Calculated properties

With r2SCAN+rVV10, we obtain for the (112̄0) surface plane of CdGeTeO₆ in P312, no. 149 (d_slab = 10.1 Å) an electron affinity of 6.22 eV. Calculations on an ultrathin sheet of GeC in P2/m, no. 10 (N = 2 layers) with HISS yield an electron affinity of 4.23 eV.